First-principles data

HSE06 predicts that a (11-20) film of BaAlSnH (about 11 Å thick (on the ordered crystal's own axes), with F for the outermost H) has an ionization potential of 4.09 eV.
PBEsol predicts that a (100)-oriented GaBaSbF surface (P4/nmm, tetragonal) (9.6 Å film) has an ionization potential of 3.51 eV.
SCAN+rVV10 gives the (100) surface of Pb2HgS3 (C2/m) (6.0 Å film) an ionization potential of 4.65 eV.
PBEsol predicts that the (010) surface plane of imiterite (HgAg$_2$S$_2$) (P2$_1$/c, monoclinic) (15.7 Å film) has an ionization potential of 5.36 eV.
r2SCAN predicts that the (11-20) surface of Mg2Zn3S3Te2 (R3m) (4.1 Å film) has an ionization potential of 6.21 eV.
PBEsol gives a (100)-oriented NbZrNO$_3$ surface (P2$_1$, monoclinic) (10.0 Å film) an ionization potential of 7.00 eV.
HSE06 gives the (110) surface of FrInO2 (I-42d) (20.2 Å film) (remark: doubtful: the cell may not be fully relaxed) an ionization potential of 5.27 eV.
r2SCAN+SOC predicts that the (010) surface of BaCaSn (Pnma) (7.9 Å film) has an ionization potential of 3.09 eV.
PBEsol predicts that the (010) surface of HgZn3STe3 (Amm2) (21.2 Å film) has an ionization potential of 5.16 eV.
r2SCAN gives the (110) surface of SrAg2Te2 (C2/c) (9.7 Å film) an ionization potential of 4.71 eV.
r2SCAN gives a (11$\bar{2}$0)-oriented AlBAs$_2$ surface (R3m, rhombohedral) (9.2 Å film) an ionization potential of 5.23 eV.
r2SCAN gives a (11$\bar{2}$0)-oriented Al$_2$In$_2$BAs$_5$ surface (R3m, rhombohedral) (6.0 Å film) an ionization potential of 4.83 eV.
PBEsol+D3(BJ) gives a (010)-oriented LiCNS surface (Pnma, orthorhombic) (7.3 Å film) (remark: doubtful: the cells may differ in a second way, such as a distortion that only some of them made, so their differences needn't come from the stated change) an ionization potential of 6.19 eV.
r2SCAN+D3(BJ)-ATM predicts that the (11-20) surface of Ca2LaBiO6 (R-3) (12.0 Å film) has an ionization potential of 5.78 eV.
r2SCAN gives a (010)-oriented Zn$_3$MgS$_4$ surface (Cm, monoclinic) (7.7 Å film) an ionization potential of 6.51 eV.
PBEsol gives the (11-20) surface of Sc2CSe (R3m) (5.6 Å film) an ionization potential of 3.56 eV.
N12-SX predicts that a (001) film of In2HfO5 (about 11 Å thick (on the ordered crystal's own axes)) has an ionization potential of 7.04 eV.
optB86b-vdW predicts that an ultrathin sheet of MoTe$_2$ has an ionization potential of 5.05 eV.
HSE03 gives a (11$\bar{2}$0)-oriented Bi$_2$AcLi$_2$Rb surface (P$\bar{3}$m1, trigonal) (9.8 Å film) an ionization potential of 3.50 eV.
PBEsol predicts that a (100)-oriented PtNa$_2$Se$_2$ surface (Cmc2$_1$, orthorhombic) (7.4 Å film) has an ionization potential of 4.03 eV.
r2SCAN predicts that the (100) surface of Mg2ZnN2 (C2/m) (13.9 Å film) has an ionization potential of 4.28 eV.
WC gives a (010)-oriented BiAuBaSe$_3$ surface (P2$_1$/m, monoclinic) (8.5 Å film) (remark: doubtful: the cells may differ in a second way, such as a distortion that only some of them made, so their differences needn't come from the stated change) an ionization potential of 5.47 eV.
rVV10 predicts that a sheet of SrTl2O2 (R-3m) (3 layers) has an ionization potential of 5.02 eV.
HSE06 predicts that a (100)-oriented In$_2$BaTe$_4$ surface (I422, tetragonal) (16.9 Å film) has an ionization potential of 5.93 eV.
PBEsol+D3 predicts that a (11$\bar{2}$0)-oriented Al$_2$GaAs$_3$ surface (P3m1, trigonal) (4.0 Å film) has an ionization potential of 5.45 eV.
HSE06+D3(BJ) gives an ultrathin sheet of GaIn$_7$Se$_8$ (Cm, monoclinic) (1 layer) (remark: doubtful) an ionization potential of 6.41 eV.
PBEsol predicts that sulfur on the chlorine site (S$_{Cl}$) (next to 1 Mg and 2 Mn) in a sheet of MnMg$_2$Cl$_6$ (1 in 18) (remark: doubtful) has an ionization potential of 5.73 eV.
HSE06+D3 predicts that an ultrathin sheet of H$_3$OBr (R3m, rhombohedral) (2 layers) (remark: doubtful) has an ionization potential of 8.48 eV.
TASK gives a (100)-oriented In$_3$P$_2$As surface (Pmn2$_1$, orthorhombic) (8.4 Å film) an ionization potential of 5.38 eV.
r2SCAN predicts that a (001)-oriented γ-MnO$_2$ surface (C2/m, monoclinic) (15.0 Å film) (remark: not the ground state) has an ionization potential of 7.33 eV.
TM gives a (001)-oriented IrAsTe surface (P2$_1$/c, monoclinic) (9.3 Å film) an ionization potential of 4.72 eV.
rev-vdW-DF2 gives a (11$\bar{2}$0)-oriented Cu$_2$SrSe$_2$ surface (P$\bar{3}$m1, trigonal) (4.1 Å film) an ionization potential of 3.96 eV.